DFT results

Within r²SCAN, hexagonal LaPd4Cu (P-6m2) is found to have an absolute value of eQV_zz/h at the copper nucleus of 28.3 MHz and a maximum copper nuclear quadrupole resonance (NQR) frequency of 14.2 MHz.
hexagonal CePdPb (P-62m) was studied in r²SCAN, where its NN Pd–Pb separation equals 2.89 Å and its NN Ce–Pd separation equals 3.15 Å.
orthorhombic ZnSnSbAs (I212121) was studied in r2SCAN+rVV10, where its elastic stiffness constant C44 equals 38.4 GPa, its elastic stiffness constant C55 equals 39.1 GPa and its elastic stiffness constant C66 equals 40.5 GPa.
Within r2SCAN+rVV10 shifted to the HSE06 gap, monoclinic RbCrP2SeS6 (C2) is found to have a RI (long-wavelength limit) of 2.29, an ε∞ of 5.25, a refractive index at 589 nm of 2.42, a static electronic birefringence of 0.219, a birefringence at 589 nm of 0.284 and a V-number of 13.
Within r²SCAN, LaCu2Al2 (I4/mmm) (remark: metallic, and in good metals electrons carry most of the heat) is found to have a K/μ of 2.17, a vl of 5.04 km s⁻¹, a shear wave velocity of 2.70 km s⁻¹, an average sound velocity of 3.01 km s⁻¹, a θD of 338 K and a κ_min of 0.83 W m-1 K-1.
YScNiIr (F-43m) was studied in r²SCAN, where its average QTAIM charge of Y equals 1.60 e, its average QTAIM charge of Sc equals 1.57 e, its average QTAIM charge of Ni equals -0.96 e and its average QTAIM charge of Ir equals -2.21 e.
C13H17NO3 (P-1) was studied in r2SCAN+rVV10, where its average QTAIM atomic volume of C equals 8.9 Å^3, its average QTAIM atomic volume of H equals 5.9 Å^3, its average QTAIM atomic volume of O equals 16.9 Å^3 and its average QTAIM atomic volume of N equals 12.9 Å^3.
Within r²SCAN, RbCOF3 (P21/c) is found to have a m*h,b of 35 m0 and a mh* normal to the bc plane of 45 m0.
Pt2TiIn (Pmmn) was studied in r²SCAN, where its shear elastic modulus equals 54.5 GPa, its Young's modulus equals 149 GPa, its ν equals 0.37, its density equals 14 g/cc, its B equals 185 GPa and its elastic anisotropy (universal index) equals 1.2.
Zr2CrCo3 (R-3m) was studied in r²SCAN, where its elastic stiffness constant C11 equals 252 GPa, its elastic stiffness constant C12 equals 119 GPa, its elastic stiffness constant C13 equals 89.4 GPa, its elastic stiffness constant C33 equals 194 GPa, its elastic stiffness constant C44 equals 45.1 GPa and its elastic stiffness constant C14 equals 24.7 GPa.
Ca5Ag2Al (I4/mcm) was studied in r²SCAN, where its product of resistivity and electron mean free path along the least favourable axis equals 28.3 ×10⁻¹⁶ Ω m².
Within HSE, orthorhombic TiI2Cl (Amm2) is found to have a calculated energy gap of 2.2 eV.
Within r²SCAN, monoclinic SrPdSn (P21/c) is found to have a Sr 4d PDOS at EF (states/eV/Sr atom) of 0.20, a Pd 4d PDOS at EF (states/eV/Pd atom) of 0.13, a Sn 5s PDOS at EF (states/eV/Sn atom) of 0.029 and a Sn 5p PDOS at EF (states/eV/Sn atom) of 0.31.
Within r²SCAN, the 119Sn Mössbauer spectrum of Ta2Ni9Sn (P4/mmm) is found to have a Sn Mössbauer isomer shift with respect to CaSnO3 or SnO2 of 1.31 mm/s, a quadrupole splitting (QS) at the Sn site of -0.05 mm/s, an electric field gradient Vzz at Sn of 0.59 ×10²¹ V/m² and an asymmetry parameter of the electric field gradient at Sn of 0.00.
o'-P2O5 (Pnma) was studied in r2SCAN+rVV10, where its elastic stiffness constant C11 equals 72.7 GPa, its elastic stiffness constant C12 equals 28.7 GPa, its elastic stiffness constant C13 equals 2.7 GPa, its elastic stiffness constant C22 equals 270 GPa, its elastic stiffness constant C23 equals 30.6 GPa and its elastic stiffness constant C33 equals 75.1 GPa.
Within r2SCAN+rVV10, orthorhombic LaMg2Bi2 (Cmcm) is found to have an absorptive part ε2 of the interband dielectric function averaged from 800 to 2500 nm of 23.